Computed values

Calculations on orthorhombic Zr3MoN4 (zirconium molybdenum nitride) in Pmm2 with PET-OMat-S (machine-learned potential) yield a ΔHf of -1.4 eV/atom. With r2SCAN, we obtain for tetragonal BeZnPbSiAs4 in I-4 a ΔHf of -0.2 eV/atom. With optB88-vdW, we obtain for RhCu2 in P-3m1 a ΔHf of 0.0 eV/atom. Calculations on rhombohedral Ge5SSe2Te2 in R-3m with PET-OMat-S (machine-learned potential) yield a ΔHf of -0.1 eV/atom. With BLYP, we obtain for rhombohedral lead hafnium oxide in R3m a ΔHf of -2.8 eV/atom. Calculations on Nb2GaAl3 in R-3m with WC yield a ΔHf of -0.3 eV/atom. Calculations on beta-strontium carbodiimide in R-3m with PBEsol yield a ΔHf of -0.9 eV/atom. When SrCN2 (phase not stated) is measured, the formation enthalpy is -72.5 kcal/mol (298 K). With OFR2, we obtain for orthorhombic intermetallic Ti2Nb in Cmcm a ΔHf of 0.1 eV/atom. Calculations on orthorhombic Ga2AlSbAs2 in C222 with r²SCAN+SOC yield a ΔHf of 0.0 eV/atom. With HSE06, we obtain for orthorhombic intermetallic TiWRuAl3 in Amm2 a ΔHf of -0.5 eV/atom. Calculations on orthorhombic SrCaPt2Ge2Si4 in Amm2 with TPSS yield a ΔHf of -0.6 eV/atom. With vdW-DF-cx, we obtain for tetragonal intermetallic MnCo2Pd in P4mm (remark: doubtful: it includes the strain energy of another functional's geometry) a ΔHf of 0.1 eV/atom. With SCAN+rVV10, we obtain for Ga2PSb in I-42d a ΔHf of -0.3 eV/atom. With HSE06, we obtain for Ti4IrAu in P4/mmm a ΔHf of -0.6 eV/atom. With AM05, we obtain for hexagonal ZrPt3Si2 (zirconium platinum silicide) in P6/mmm a ΔHf of -0.7 eV/atom. With r2SCAN, we obtain for tetragonal intermetallic Ni4AuGa3 in P4/mmm a ΔHf of -0.3 eV/atom.